Calculated properties

When a neutral Al vacancy (next to 8 Al, 2 Cu and 2 Ti) in TiAgCuAl9 (P4mm) (24-atom cell, from the pure elements) is calculated with mBEEF (remark: doubtful: it includes the strain energy of another functional's geometry), the formation enthalpy is 1.23 eV. When a neutral platinum-on-selenium antisite (PtSe) in HfPtS2Se2 (P-3m1, trigonal) (24-atom cell, from the pure elements) is calculated with DFT-LDA (remark: doubtful: it includes the strain energy of another functional's geometry), the formation enthalpy is 2.06 eV. When a neutral In vacancy (site 6 of 7) in In7As6Sb (P1) (28-atom cell, from the pure elements) is calculated with r2SCAN+D3(BJ)-ATM (remark: doubtful: it includes the strain energy of another functional's geometry), the formation enthalpy is 3.25 eV. We ran r²SCAN on neutral nitrogen at an interstitial site (N(i)) in TaPt9Ga2 (P4/mmm, tetragonal) (24-atom cell, from the pure elements) and found that its formation enthalpy is 3.58 eV. We ran PET-OMAD-S (machine-learned potential) on a neutral selenium vacancy defect (VSe) (site 3 of 3) in La8Ge3Se5 (R-3m, rhombohedral) (32-atom cell, from the pure elements) and found that its formation enthalpy is 3.52 eV. We ran GGA-PBEsol on a neutral oxygen vacancy defect (VO) (site 3 of 3) in LaBiRu2O6 (Imm2, orthorhombic) (30-atom cell, from the pure elements) (remark: doubtful) and found that its formation enthalpy is 3.11 eV. We ran SevenNet-0+D3(BJ) (machine-learned potential) on a neutral aluminum vacancy defect (VAl) (site 2 of 3) in InAl3B2P6 (P3m1, trigonal) (36-atom cell, from the pure elements) and found that its formation enthalpy is 2.21 eV. We ran DFT-LDA on a neutral Sn vacancy (6-fold site) in CsRbHgSn (Amm2) (32-atom cell, from the pure elements) (remark: doubtful: it includes the strain energy of another functional's geometry) and found that its formation enthalpy is 1.47 eV. When a neutral iodine-on-bromine antisite (IBr) in Y2O2BrI (P4mm, tetragonal) (48-atom cell, from the pure elements) is calculated with rVV10, the formation enthalpy is 0.52 eV. We ran HSE on a neutral copper-on-silicon antisite (CuSi) (next to 4 Cu and 4 Zr) in ZrNbCu2Si4 (P4mm, tetragonal) (32-atom cell, from the pure elements) (remark: doubtful: it includes the strain energy of another functional's geometry) and found that its formation enthalpy is 1.96 eV. When a neutral indium vacancy defect (VIn) (site 1 of 4) in SrMg2In9 (P4/mmm, tetragonal) (24-atom cell, from the pure elements) is calculated with GGA-PBEsol, the formation enthalpy is 0.44 eV. When a neutral selenium vacancy defect (VSe) (next to 2 Hf and 1 Zr) in HfZr2TaSe8 (P2/m, monoclinic) (24-atom cell, from the pure elements) is calculated with r2SCAN+D3(BJ), the formation enthalpy is 4.08 eV. We ran GGA-PBEsol on a neutral C vacancy (site 2 of 3) in Si5C3 (P3m1) (32-atom cell, Si-rich) and found that its formation enthalpy is -1.26 eV. When a neutral Si vacancy (site 3 of 4) in Ge5Si7 (P-4m2) (48-atom cell, Ge-rich) is calculated with GGA-PBEsol, the formation enthalpy is 2.90 eV. When a neutral rhodium vacancy defect (VRh) in RhZnSb (F-43m, cubic) (24-atom cell, from the pure elements) is calculated with HSE (remark: doubtful: it includes the strain energy of another functional's geometry), the formation enthalpy is 1.55 eV. When neutral interstitial potassium (K(i)) in RbKMgH4 (I4mm, tetragonal) (63-atom cell, from the pure elements) is calculated with DFT-LDA (remark: doubtful: it includes the strain energy of another functional's geometry), the formation enthalpy is 2.04 eV. We ran HSE on a neutral yttrium-on-scandium antisite (YSc) in YSAG (Y3Sc2Al3O12) (80-atom cell, from the pure elements) and found that its formation enthalpy is 0.75 eV. We ran r²SCAN on a neutral aluminum vacancy defect (VAl) in LiAlO2 (I4_1/amd, tetragonal) (40-atom cell, from the pure elements) and found that its formation enthalpy is 12.67 eV. We ran PET-MAD-S 1.6 (machine-learned potential) on a neutral tantalum-on-niobium antisite (TaNb) (next to 4 Mo and 4 Nb) in TaNb2Mo3 (Pmma, orthorhombic) (24-atom cell, from the pure elements) and found that its formation enthalpy is -0.11 eV. We ran HSE on a neutral titanium vacancy defect (VTi) in WTi2SnS8 (C2/m, monoclinic) (36-atom cell, from the pure elements) (remark: doubtful: it includes the strain energy of another functional's geometry) and found that its formation enthalpy is 5.89 eV. When a neutral Cu interstitial in Ba2TiSnO6 (Fm-3m) (30-atom cell, from the pure elements) is calculated with vdW-DF-cx (remark: doubtful: it includes the strain energy of another functional's geometry), the formation enthalpy is 5.93 eV. We ran HSE on a neutral nitrogen vacancy defect (VN) (next to 6 Hf) in ScHf3N4 (Pm-3m, cubic) (32-atom cell, from the pure elements) (remark: doubtful: it includes the strain energy of another functional's geometry) and found that its formation enthalpy is 3.61 eV. We ran r²SCAN on a neutral tellurium vacancy defect (VTe) in In2SbTe (P4/mmm, tetragonal) (32-atom cell, from the pure elements) (remark: doubtful) and found that its formation enthalpy is 1.50 eV. When a neutral gallium vacancy defect (VGa) (14-fold site) in YGa3Al2 (P-3m1, trigonal) (36-atom cell, from the pure elements) is calculated with PET-MAD-S 1.6 (machine-learned potential), the formation enthalpy is 0.12 eV. When a neutral silver-on-aluminum antisite (AgAl) in MgAg6Al (P4/mmm, tetragonal) (32-atom cell, from the pure elements) is calculated with GAM (remark: doubtful: it includes the strain energy of another functional's geometry), the formation enthalpy is 0.03 eV. We ran r2SCAN-L on a neutral tin-on-gold antisite (SnAu) (site 5 of 5) in Au5GaSn4 (P1, triclinic) (30-atom cell, from the pure elements) (remark: doubtful: it includes the strain energy of another functional's geometry) and found that its formation enthalpy is 0.83 eV. We ran r²SCAN on a neutral sulfur vacancy defect (VS) (4-fold site) in Zr5S8 (R-3m, rhombohedral) (26-atom cell, Zr-rich) and found that its formation enthalpy is 1.03 eV. We ran GGA-PBEsol on a neutral zinc vacancy defect (VZn) (site 2 of 3) in CdHg2Zn3Te6 (Cm, monoclinic) (36-atom cell, from the pure elements) and found that its formation enthalpy is 2.00 eV. When a neutral lanthanum vacancy defect (VLa) in double perovskite LiLa2SbO6 (40-atom cell, from the pure elements) is calculated with r²SCAN, the formation enthalpy is 13.93 eV. We ran HSE on a neutral titanium-on-antimony antisite (TiSb) (next to 2 Pd and 8 Ti) in Ti10PdSb5 (C2, monoclinic) (32-atom cell, from the pure elements) (remark: doubtful: it includes the strain energy of another functional's geometry) and found that its formation enthalpy is 1.67 eV. When a neutral silicon-on-molybdenum antisite (SiMo) (site 1 of 3) in MoSiC2 (P1, triclinic) (24-atom cell, from the pure elements) is calculated with r²SCAN, the formation enthalpy is 0.47 eV. We ran r²SCAN on a neutral cobalt vacancy defect (VCo) in MnCo2Si (P4/mmm, tetragonal) (32-atom cell, from the pure elements) and found that its formation enthalpy is 1.86 eV.